Calculations on SrAu₄Si₂ in #65 with DFT (r2SCAN) yield a Si–Si nearest-neighbor distance of 2.47 Å, a closest Au–Si contact distance of 2.50 Å and a closest Sr–Au contact distance of 3.21 Å.